| formula | space group | method | result |
|---|---|---|---|
| monoclinic Tl₂CrHf₂S₆ | C2/m | r2SCAN shifted to the HSE06 gap | RI at 589 nm (vibration direction 3° from a) 2.09; refractive index along the b axis at 589 nm 2.41; n(589 nm) nearly ⊥ ab 2.64 |
| monoclinic MgAu₂F₈ | C2/m | r2SCAN+rVV10 shifted to the HSE06 gap | refractive index n for 589 nm light polarised normal to (001) 1.52; refractive index along the b axis at 589 nm 1.77; refractive index n_a at 589 nm 1.81 |
| Cs2Li2GeO4 | P-1 | r2SCAN shifted to the HSE06 gap | refractive index at 589 nm in a direction 31° from the b axis 1.73; RI at 589 nm (vibration direction 46° from a) 1.74; index of refraction at 589 nm for light polarized 39° from the c-axis 1.75 |
| monoclinic Nb₂SiSe₄ | P2₁/c | r2SCAN+rVV10 shifted to the HSE06 gap | n(589 nm) nearly ⊥ ab 3.22; refractive index along the b axis at 589 nm 4.23; RI at 589 nm (vibration direction 3° from a) 4.56 |